DFT results

r²SCAN+rVV10 gives IrTeBr (space group P63mc) a calculated band gap of 1.4 eV.
HSE06 hybrid DFT predicts that RbBrCl2 (space group Cccm) has a calculated band gap of 2.8 eV.